{"compound": "InGaSSe", "system": "2D form, biaxially strained in plane by -0.75%", "method": "PET-OMAD-S (machine-learned potential)", "E_strain [meV per atom]": 0.699, "avg. in-plane σ_2D (tension > 0) [N/m]": -0.307}
{"compound": "H6VO3F3", "space_group": "R3m, rhombohedral", "system": "under 3 GPa", "method": "HSE06", "magnetic moment per atom [μB per atom]": 0.15}